Simulation summary

* V (space group Fm-3m): SCAN (remark: doubtful: it includes the strain energy of another functional's geometry) energy relative to bcc 239.1 meV/atom
* cubic Xe (space group #225): LAK (remark: doubtful: it includes the strain energy of another functional's geometry) energy relative to bcc -8.53 meV/atom